First-principles data

1. bilayer of α-In2Se3-type Al2Te3 (fourfold side up) on α-In2Se3-type Al2Te3 (fourfold side down) sliding from AbBcA BcAaB to AbBcA CaBbC stacking, registry given bottom first, anions in caps: r²SCAN+rVV10 (remark: not checked against measurements) lattice constant (fixed at the monolayer value) 4.085 Å, magnitude of the electrostatic potential step across a lone α-In2Se3-type Al2Te3 layer on this lattice 1.431 V, interlayer binding energy (in AbBcA BcAaB stacking) 16.04 meV/Å², peak interlayer shear stress (out of AbBcA BcAaB stacking) 309 MPa
2. monolayer of MgCl2 sliding over an identically oriented SnS2 monolayer from the AbC AbC to the AbC BcA arrangement, stacking order: bottom → top, anions: uppercase, in-plane lattices: strained to match: optB86b-vdW (remark: not checked against measurements) lattice parameter 3.654 Å, change in electrostatic potential difference across the slab (vacuum above minus vacuum below) -25.4 mV, switchable P_2D (half the absolute change in vertical dipole per area) 0.112 pC/m, peak interlayer shear stress out of AbC AbC stacking 249 MPa
3. 4-layer stack of MoSi2N4 in AbBcBbA BcCaCcB CaAbAaC BcCaCcB stacking, registry given bottom first, anions in caps: optB86b-vdW (remark: not checked against measurements) lattice constant (fixed at the monolayer value) 2.903 Å, electrostatic potential difference (vacuum above minus vacuum below) 138.3 mV, out-of-plane 2D polarisation (positive upwards) 1.225 pC/m
4. bilayer of H-WSeTe (Se-W-Te from the bottom) sliding from AbA BcB to AbA CaC stacking, registry given bottom first, anions in caps: rev-vdW-DF2 (remark: not checked against measurements) lattice constant (fixed at the monolayer value) 3.414 Å, change in electrostatic potential difference across the slab (vacuum above minus vacuum below) 108.6 mV, switchable P_2D (half the absolute change in vertical dipole per area) 0.481 pC/m
5. a bilayer of GaSe-type GaInS2 (S-In-Ga-S from the bottom) on GaSe sliding from AbbA BaaB to AbbA CbbC stacking, sites lettered from the bottom, anions in capitals, strained to a common lattice: DFT-LDA (remark: not checked against measurements) lattice parameter 3.684 Å, change in electrostatic potential difference across the slab (vacuum above minus vacuum below) 8.0 mV, switchable P_2D (half the absolute change in vertical dipole per area) 0.035 pC/m, sliding barrier per unit cell out of AbbA BaaB stacking 15.56 meV per unit cell, sliding barrier per area (out of AbbA BaaB stacking) 1.324 meV/Å², barrier to slide out of AbbA CbbC stacking 12.51 meV per unit cell
6. single quintuple layer of Al2Se2Te in the α-In2Se3 type with Se-Al-Te-Al-Se atomic sheets from the bottom, polar start, lower cation fourfold and upper cation sixfold coordinated, relaxed: r²SCAN+rVV10 (remark: another form is lower than the polar one) lattice parameter 3.839 Å
7. 6-layer stack of BN in Ab Ca Ab Bc Ca Ab stacking, registry given bottom first, anions in caps: rev-vdW-DF2 (remark: not checked against measurements) lattice constant (fixed at the monolayer value) 2.509 Å, electrostatic potential difference (vacuum above minus vacuum below) 425.0 mV, out-of-plane 2D polarisation (positive upwards) 3.763 pC/m
8. an antiparallel bilayer of Bi2SeTe2 sliding from AbCaB CbAcB to AbCaB AcBaC stacking, sites lettered from the bottom, anions in capitals: r²SCAN+rVV10 lattice constant (fixed at the monolayer value) 4.285 Å
9. antiparallel bilayer of CdI2-type ZnBr2 on PtSe2 sliding from AbC AcB to AbC BaC stacking, stacking order: bottom → top, anions: uppercase, in-plane lattices: strained to match: r²SCAN+rVV10 (remark: not checked against measurements) lattice parameter 3.701 Å, biaxial strain in the PtSe2 layer 0.36 %, biaxial strain of the CdI2-type ZnBr2 layer -0.63 %, change in electrostatic potential difference across the slab (vacuum above minus vacuum below) -72.6 mV, switchable P_2D (half the absolute change in vertical dipole per area) 0.321 pC/m, interlayer adhesion energy in AbC BaC stacking 14.94 meV/Å²
10. bilayer of GaSe-type GaInTe2 (Te-In-Ga-Te from the bottom) on GaSe-type GaInTe2 (Te-Ga-In-Te from the bottom) sliding from AbbA BaaB to AbbA CbbC stacking, registry given bottom first, anions in caps: r²SCAN+rVV10 (remark: not checked against measurements) lattice constant (fixed at the monolayer value) 4.176 Å, magnitude of the electrostatic potential step across a lone GaSe-type GaInTe2 layer on this lattice 0.125 V, interlayer binding energy (in AbbA BaaB stacking) 14.65 meV/Å², sliding barrier per unit cell out of AbbA BaaB stacking 20.39 meV per unit cell, sliding barrier per area (out of AbbA BaaB stacking) 1.350 meV/Å², barrier to slide out of AbbA CbbC stacking 16.14 meV per unit cell
11. an antiparallel bilayer of MgBr2 on GaSe sliding from AbbA BaC to AbbA CbA stacking, sites lettered from the bottom, anions in capitals, strained to a common lattice: DFT-LDA (remark: not checked against measurements) lattice parameter 3.723 Å, change in electrostatic potential difference across the slab (vacuum above minus vacuum below) 28.5 mV, switchable P_2D (half the absolute change in vertical dipole per area) 0.126 pC/m, sliding barrier out of AbbA CbA stacking 11.16 meV per unit cell, sliding barrier per area (out of AbbA CbA stacking) 0.930 meV/Å², interlayer slip barrier from AbbA BaC stacking 11.00 meV per unit cell
12. MoS2, 6 layers, stacking sequence AbA/BcB/CaC/AbA/BcB/AbA, registry given bottom first, anions in caps: rev-vdW-DF2 (remark: not checked against measurements) lattice constant (fixed at the monolayer value) 3.163 Å, electrostatic potential difference (vacuum above minus vacuum below) -190.0 mV, out-of-plane 2D polarisation (positive upwards) -1.682 pC/m
13. SnSSe(S-Sn-Se)/SnSe2 on sliding AbC AbC → AbC BcA, SnSSe on top and its atoms listed from the bottom, stacking order: bottom → top, anions: uppercase, in-plane lattices: strained to match: DFT-LDA (remark: not checked against measurements) lattice parameter 3.732 Å, change in electrostatic potential difference across the slab (vacuum above minus vacuum below) 114.0 mV, switchable P_2D (half the absolute change in vertical dipole per area) 0.505 pC/m, sliding energy barrier from AbC AbC stacking 49.78 meV per unit cell, sliding barrier normalized by interface area, out of AbC AbC stacking 4.126 meV/Å², sliding barrier out of AbC BcA stacking 4.90 meV per unit cell
14. bilayer of GaSe-type Ga2SeTe (Te-Ga-Ga-Se from the bottom) on SnSe2 sliding from AbC AbbA to AbC BccB stacking, stacking order: bottom → top, anions: uppercase, in-plane lattices: strained to match: rev-vdW-DF2 (remark: not checked against measurements) lattice parameter 3.892 Å
15. bilayer of MoSiGeN4 (N-Ge-N-Mo-N-Si-N from the bottom) on MoSiGeN4 (N-Si-N-Mo-N-Ge-N from the bottom) sliding from AbBcBbA BaAcAaB to AbBcBbA CbBaBbC stacking, registry given bottom first, anions in caps: DFT-LDA (remark: not checked against measurements) lattice constant (fixed at the monolayer value) 2.927 Å, sliding barrier (out of AbBcBbA BaAcAaB stacking) 36.75 meV per unit cell, sliding barrier per area (out of AbBcBbA BaAcAaB stacking) 4.952 meV/Å², sliding barrier (out of AbBcBbA CbBaBbC stacking) 0.68 meV per unit cell, peak interlayer shear stress (out of AbBcBbA BaAcAaB stacking) 1047 MPa
16. an antiparallel bilayer of CdI2-type ZnBr2 sliding from AbC AcB to AbC BaC stacking, sites lettered from the bottom, anions in capitals: optB86b-vdW (remark: not checked against measurements) lattice constant (fixed at the monolayer value) 3.734 Å, change in electrostatic potential difference across the slab (vacuum above minus vacuum below) -11.8 mV, switchable P_2D (half the absolute change in vertical dipole per area) 0.052 pC/m, 2D elastic stiffness constant C11 of the monolayer 40.6 N/m, 2D elastic stiffness constant C12 of the monolayer 15.4 N/m
17. parallel bilayer of GaSe-type AlSe on SnS2 sliding from AbC AbbA to AbC BccB stacking, stacking order: bottom → top, anions: uppercase, in-plane lattices: strained to match: r²SCAN+rVV10 (remark: not checked against measurements) lattice parameter 3.699 Å, biaxial strain in the SnS2 layer 1.19 %, biaxial strain of the GaSe-type AlSe layer -1.14 %, change in electrostatic potential difference across the slab (vacuum above minus vacuum below) -5.2 mV, switchable P_2D (half the absolute change in vertical dipole per area) 0.023 pC/m, interlayer binding energy (in AbC BccB stacking) 14.90 meV/Å²
18. 3-layer stack of α-In2Se3-type Ga2Se3 (fourfold side down) in AbBcA BaAcB AbBcA stacking, registry given bottom first, anions in caps: rev-vdW-DF2 (remark: not checked against measurements) lattice constant (fixed at the monolayer value) 3.808 Å
19. α-In2Se3-type single layer of AlGaSeTe2 whose five atomic planes run Te, Al, Se, Ga, Te from the bottom up, polar start, lower cation fourfold and upper cation sixfold coordinated, relaxed: r²SCAN (remark: not checked against measurements; the polar form is unstable; another form is lower than the polar one) lattice parameter 4.054 Å, thickness measured from the bottom atomic plane to the top atomic plane 6.52 Å, height of the central anion layer above the metals' mean position 0.364 Å, out-of-plane 2D polarisation (positive upwards) -8.01 pC/m, electrostatic potential difference (top vacuum minus bottom vacuum) -0.904 V
20. a 6-layer stack of WSe2 in AbA BcB CaC AbA CaC BcB stacking, sites lettered from the bottom, anions in capitals: rev-vdW-DF2 (remark: not checked against measurements) lattice constant (fixed at the monolayer value) 3.299 Å, electrostatic potential difference (vacuum above minus vacuum below) -53.4 mV, out-of-plane 2D polarisation (positive upwards) -0.473 pC/m
21. a bilayer of WSSe (Se-W-S from the bottom) on WSSe (S-W-Se from the bottom) sliding from AbA BcB to AbA CaC stacking, at -2% biaxial strain, sites lettered from the bottom, anions in capitals: rev-vdW-DF2 (remark: not checked against measurements) unit-cell parameter frozen at the single-layer value for the imposed strain 3.169 Å, change in electrostatic potential difference across the slab (vacuum above minus vacuum below) 62.5 mV, switchable P_2D (half the absolute change in vertical dipole per area) 0.277 pC/m, 2D elastic stiffness constant C11 of the monolayer 160.3 N/m, 2D elastic stiffness constant C12 of the monolayer 30.1 N/m
22. bilayer of H-MoSeTe (Te-Mo-Se from the bottom) on H-MoSeTe (Se-Mo-Te from the bottom) sliding from AbA BaB to AbA CbC stacking, registry given bottom first, anions in caps: rev-vdW-DF2 (remark: not checked against measurements) lattice constant (fixed at the monolayer value) 3.409 Å
23. bilayer of SnSSe (S-Sn-Se from the bottom) on SnSSe (Se-Sn-S from the bottom) sliding from AcB CbA to AcB AcB stacking, registry given bottom first, anions in caps: DFT-LDA (remark: not checked against measurements) lattice constant (fixed at the monolayer value) 3.696 Å, sliding barrier (out of AcB AcB stacking) 44.96 meV per unit cell, sliding barrier per area (out of AcB AcB stacking) 3.800 meV/Å², sliding barrier (out of AcB CbA stacking) 7.40 meV per unit cell, peak interlayer shear stress (out of AcB AcB stacking) 732 MPa
24. bilayer MgI2 in antiparallel alignment as it slides from the AbC AcB to the AbC BaC configuration, registry given bottom first, anions in caps: optB86b-vdW (remark: not checked against measurements) lattice constant (fixed at the monolayer value) 4.146 Å, change in electrostatic potential difference across the slab (vacuum above minus vacuum below) -15.1 mV, switchable P_2D (half the absolute change in vertical dipole per area) 0.067 pC/m, 2D elastic stiffness constant C11 of the monolayer 32.3 N/m, 2D elastic stiffness constant C12 of the monolayer 8.3 N/m